La6ReO12 (space group R-3)
functional: DFT-r2SCAN
energy above hull: 13 meV/atom
cohesive energy: 6.77 eV/atom
density: 6.61 g/cm³
formation energy with spin-orbit coupling: -3.339 eV/atom

AcCsMgTe3 (space group P21/m, No. 11)
functional: r²SCAN+rVV10
energy above hull: 40 meV/atom
cohesive energy: 3.83 eV/atom
density: 4.87 g/cm³
formation energy with spin-orbit coupling: -1.497 eV/atom